DFT results

When the palladium ruthenium fluoride PdRuF<sub>6</sub> (P-31c) is calculated with r2SCAN meta-GGA, the distance to the next valence band of its spin is 0.01 eV. When the potassium magnesium uranium bromide KMgUBr<sub>6</sub> (P-31c) is calculated with r2SCAN+U, the distance to the next valence band of its spin is 0.00 eV and the distance to the valence top of the other spin is 2.41 eV.